Computed values

Within DFT (PBEsol), TiNiGe$_{2}$(110) surface in Pmn2$_{1}$, No. 31 (9.8 Å thick film) is found to have an E$_{vac}$ − E$_{F}$ of 4.55 eV.
An ultrathin sheet of ordered FeSe$_{0.5}$S$_{0.5}$ was studied in r2SCAN meta-GGA, where its E$_{vac}$ − E$_{F}$ equals 4.66 eV.
Within PW91, substitutional Sn on the Sb site in a sheet of BiSbTe$_{3}$ (on 1 of 4 sublattice sites) is found to have an E$_{vac}$ − E$_{F}$ of 5.02 eV.
A film, in (001) orientation, of nickel(II) sulfide (NiS) (around 14 angstroms thick, outermost sulfur swapped out for selenium) was studied in DFT (PBEsol), where its E$_{vac}$ − E$_{F}$ equals 4.66 eV.
Within vdW-DF, CsCl-type TiCo(110) surface (6.3 Å thick film) is found to have an E$_{vac}$ − E$_{F}$ of 3.75 eV.
Within DFT (PBEsol), CoNi$_{3}$(100) surface in I4/mmm, No. 139 (5.2 Å thick film) is found to have an E$_{vac}$ − E$_{F}$ of 4.98 eV.
Within r2SCAN meta-GGA, ordered CoSi$_{0.25}$Ge$_{0.75}$(010) surface in Cm, No. 8 (7.3 Å thick film) is found to have an E$_{vac}$ − E$_{F}$ of 4.83 eV.
Within r²SCAN+rVV10, α-zirconium monosilicide(001) surface in Pnma, No. 62 (10.6 Å thick film) is found to have an E$_{vac}$ − E$_{F}$ of 3.96 eV.
zinc blende gallium antimonide(110) surface (6.5 Å thick film) was studied in DFT (PBEsol), where its E$_{vac}$ − E$_{F}$ equals 4.65 eV. Measurements on the (110) surface of GaSb (F-43m) find a work function of 4.55 eV (single crystal, (110) face, p-type).
PdNi$_{2}$(11$\bar{2}$0) surface in P$\bar{3}$m1, No. 164 (6.5 Å thick film) was studied in DFT (PBEsol), where its E$_{vac}$ − E$_{F}$ equals 4.69 eV.
Within DFT (PBEsol), CrMn$_{3}$Te$_{4}$(10$\bar{1}$0) surface in P$\bar{3}$m1, No. 164 (3.6 Å thick film) (remark: not the ground state) is found to have an E$_{vac}$ − E$_{F}$ of 4.45 eV.
An ultrathin sheet of niobium disulfide (NbS$_{2}$) was studied in DFT (PBE), where its E$_{vac}$ − E$_{F}$ equals 6.09 eV.